Simulation summary

| Compound | Symmetry | Functional | Mean atomic volume [Å3/atom] |
|---|---|---|---|
| Sr6Zn5Ga | Cmmm, No. 65 | DFT-r2SCAN | 29 |